Calculated properties

compound; case; method; remark; energy of the transition state relative to the gas-phase reactant [eV]
CH3CH2I* → C2H5* + I* on Ru(0001) at a MeCp precoverage of 1.9 nm⁻²; surface cell area 1.59 nm²; r2SCAN+rVV10//rev-vdW-DF2; "the same calculation in rev-vdW-DF2 missed its lab check on clean surfaces' barriers; any barrier to entering the layer is left out; further bonds break past the saddle"; -1.24